Computed values

PbTiO3 (Amm2), +2% biaxial strain in the (001) plane by DFT-LDA => calculated E$_{g}$^dir 2.448 eV